Simulation summary

crystal, symmetry, theory, surface energy σ [J m-2]
tetragonal YMn2Si2(116) surface, I4/mmm, r²SCAN, 1.70